{"compound": "rutile SnO2", "space_group": "P42/mnm", "system": "gap: G0W0, wavelength: 589, thickness: 500", "method": "r2SCAN with independent particles and G0W0's gap, at 589 nm", "index of refraction at λ = 589 nm (if hν is below the direct bandgap)": 1.94, "birefringence Δn at 589 nm for a photon energy below the direct gap": 0.075}
{"compound": "HfSnO4", "space_group": "Cmmm, No. 65", "system": "gap: G0W0, wavelength: 589, thickness: 500", "method": "r2SCAN with independent particles and G0W0's gap, at 589 nm", "index of refraction at λ = 589 nm (if hν is below the direct bandgap)": 1.96, "birefringence Δn at 589 nm for a photon energy below the direct gap": 0.103}
{"compound": "MnGa2S4", "space_group": "I-4, No. 82", "system": "gap: HSE06, wavelength: 589, thickness: 500", "method": "r2SCAN with independent particles and HSE06's gap, at 589 nm", "index of refraction at λ = 589 nm (if hν is below the direct bandgap)": 2.38, "birefringence Δn at 589 nm for a photon energy below the direct gap": 0.022}
{"compound": "MgNb2O6", "space_group": "Pbcn, No. 60", "system": "gap: HSE06, wavelength: 589, thickness: 500", "method": "r2SCAN with independent particles and HSE06's gap, at 589 nm", "index of refraction at λ = 589 nm (if hν is below the direct bandgap)": 2.18, "birefringence Δn at 589 nm for a photon energy below the direct gap": 0.111}
{"compound": "Co15Sn(CO3)16", "space_group": "R-3, No. 148", "system": "gap: HSE06, wavelength: 589, thickness: 500", "method": "r2SCAN+U with independent particles and HSE06's gap, at 589 nm", "index of refraction at λ = 589 nm (if hν is below the direct bandgap)": 1.87, "birefringence Δn at 589 nm for a photon energy below the direct gap": 0.238}
{"compound": "SrZnO2", "space_group": "Pnma", "system": "gap: HSE06, wavelength: 589, thickness: 500", "method": "r2SCAN with independent particles and HSE06's gap, at 589 nm", "index of refraction at λ = 589 nm (if hν is below the direct bandgap)": 1.94, "birefringence Δn at 589 nm for a photon energy below the direct gap": 0.043}
{"compound": "Hf2TiO6", "space_group": "Pbcn, No. 60", "system": "gap: HSE06, wavelength: 589, thickness: 500", "method": "r2SCAN with independent particles and HSE06's gap, at 589 nm", "index of refraction at λ = 589 nm (if hν is below the direct bandgap)": 2.18, "birefringence Δn at 589 nm for a photon energy below the direct gap": 0.088}
{"compound": "orthorhombic Y2TiO5", "system": "gap: HSE06, wavelength: 589, thickness: 500", "method": "r2SCAN with independent particles and HSE06's gap, at 589 nm", "index of refraction at λ = 589 nm (if hν is below the direct bandgap)": 2.00, "birefringence Δn at 589 nm for a photon energy below the direct gap": 0.016}
{"compound": "BaYCuS3", "space_group": "Cmcm, No. 63", "system": "gap: HSE06, wavelength: 589, thickness: 500", "method": "r2SCAN with independent particles and HSE06's gap, at 589 nm", "index of refraction at λ = 589 nm (if hν is below the direct bandgap)": 2.54, "birefringence Δn at 589 nm for a photon energy below the direct gap": 0.084}